{"formula": "magnesium oxide", "sg": "Fm-3m", "case": "nearest-neighbor N_{O}–Na_{Mg} pair, charge +4, Cs symmetry, local vibrational mode: the highest of 3", "xc": "HSE06 at r²SCAN's lattice", "remark": "its lab check passed, but had no case like this", "wave number within the harmonic approximation [cm⁻¹]": 1010}